| Formula | Symmetry | System | Theory | Result |
|---|---|---|---|---|
| Cd1 O6 Si2 Zn1 | R3, rhombohedral | under biaxial strain of +4.5% in the (0001) plane | PET-OMat-S (machine-learned potential) | mean atomic volume 11.3 Å³/atom |
| CuIn5O8 | F-43m | +1.5% uniaxial strain along [001], other dimensions held | PBEsol | mean density of states in a window of roughly ±0.4 eV centred on E$_{F}$ 0.220 states/eV per atom |
| rhombohedral aluminum carbide | - | +2% [0001] uniaxial strain | PBEsol | mean ε$_{trans}$ -0.230 % |
| cadmium metastannate (CdSnO$_{3}$) | R32, rhombohedral | under biaxial strain of -1.5% in the (0001) plane | PBE+D3(BJ) | mean atomic volume 13.2 Å³/atom |